DFT results

r²SCAN+rVV10 predicts that tetrakis(ethylmethylamido)hafnium adsorbed on a full inhibitor layer of trimethoxy(propyl)silane (bound by Si(nPr)(OMe)3 + H* → SiC5H13O2* + CH4O; 2.5 per nm²), less one molecule per cell, on amorphous HfO<sub>2</sub> surface with an OH density of 6.7 nm⁻² (lateral cell area: 1.19 nm²) (remark: crowded by its periodic images; one patch of a glass that a learned potential made) has a minimum interatomic distance between H of the adsorbed molecule and Hf of the substrate surface of 3.42 Å, a vertical distance of the precursor's Hf above the undisturbed layer's highest heavy atom of 1.8 Å and a sum of the Bader net atomic charges over the adsorbed molecule of 0.02 e.